According to PBEsol on HSE06 geometries, a substitutional iridium impurity at the germanium site in rutile germanium dioxide (charge +1, spin 1, about D2h symmetry, nucleus: Ge with 6 O at 1.85 to 1.92 Å, 2.94 Å from the atom with the most spin, mean of 2 alike) (remark: the isotropic part lacks core polarization) has an isotropic hyperfine coupling A_iso of the ⁷³Ge nucleus of 3.90 MHz and a ⁷³Ge anisotropic hf coupling A_aniso (A∥ = A_iso + 2A_aniso) of 0.06 MHz.
According to r²SCAN on HSE06 geometries, C on Ge's site next to a vacancy of Ge in diamond-cubic Ge (space group Fd-3m) (at the measured lattice, charge -1, spin 1/2, about Cs symmetry, nucleus: Ge with 4 Ge at 2.44 to 2.48 Å, 3.55 Å from the atom with the most spin, mean of 2 alike) (remark: sensitive to the k-mesh; rough, as it's sensitive to the k-mesh; the isotropic part lacks core polarization) has an isotropic hyperfine coupling A_iso of the ⁷³Ge nucleus of -14.9 MHz and a ⁷³Ge anisotropic hf coupling A_aniso (A∥ = A_iso + 2A_aniso) of -2.86 MHz.
At the DD-PBE0 on HSE06 geometries level, Co on Si's site in zinc-blende SiGe (space group F-43m) (an ordered alloy, charge -1, spin 1, about Cs symmetry, nucleus: Ge with 1 Co at 2.36 Å and 3 Si at 2.39 to 2.40 Å, 2.36 Å from the atom with the most spin) (remark: the isotropic part lacks core polarization) shows an isotropic hyperfine coupling A_iso of the ⁷³Ge nucleus of -16.3 MHz and a ⁷³Ge anisotropic hf coupling A_aniso (A∥ = A_iso + 2A_aniso) of -1.51 MHz.